Relaxed structures from a DFT study of a free-standing (11-20) film of 10 cation layers cut from wurtzite (P63mc) AlN; with 3 HF taken up on each face per 27 Å² cell

They can include metastable forms, forms that only their symmetry keeps from distorting, and reference structures, such as a clean host or a free molecule. Many lattices were held, and may come from another functional. Learned potentials proposed many of the starting structures, and made any amorphous part.

A film (20 Al, 6 F, 6 H and 20 N atoms), relaxed in r2SCAN+rVV10:
52
Lattice="4.9695 0 0 0 5.3723 0 0 0 32.6" pbc="T T F"
F 0.777 2.66 7.024
F 1.944 4.639 8.453
F 4.326 0.939 8.592
Al 0.361 2.298 8.565
H 2.447 1.392 8.938
H 4.602 4.468 8.937
N 1.907 1.919 9.644
N 4.431 3.667 9.571
Al 2.567 3.676 9.667
H 4.615 1.224 10.478
Al 2.393 0.925 11.197
Al 0.02 4.421 11.21
N 1.892 4.489 11.24
N 4.296 0.813 11.352
N 1.854 1.802 12.778
Al 4.94 1.791 12.815
Al 2.46 3.59 12.781
N 4.356 3.567 12.771
Al 2.449 0.895 14.326
N 4.344 0.885 14.34
N 1.865 4.476 14.339
Al 4.937 4.47 14.332
N 1.862 1.79 15.88
Al 4.936 1.785 15.879
Al 2.45 3.581 15.892
N 4.349 3.576 15.89
Al 2.451 0.895 17.433
N 4.345 0.887 17.414
N 1.865 4.475 17.45
Al 4.935 4.471 17.449
Al 4.939 1.785 18.943
N 1.862 1.795 18.981
Al 2.451 3.587 19.01
N 4.354 3.575 19.015
Al 2.454 0.907 20.541
N 4.338 0.866 20.452
N 1.872 4.488 20.574
Al 4.942 4.459 20.592
Al 4.955 1.785 21.914
N 1.856 1.845 22.063
Al 2.489 3.632 22.139
N 4.365 3.508 22.168
F 4.581 0.59 23.102
N 1.864 4.614 23.661
Al 1.899 1.119 23.801
Al 0.127 3.923 23.904
H 2.454 4.299 24.441
N 0.672 2.242 24.739
F 3.124 1.776 24.756
H 4.782 1.8 25.059
F 4.204 4.53 25.194
H 1.17 2.541 25.576
